Computed values

## Cu2 La1 Te4 Y1 in P-3m1, no. 164
HSEsol results
calculated VBM–CBM gap: 0.42 eV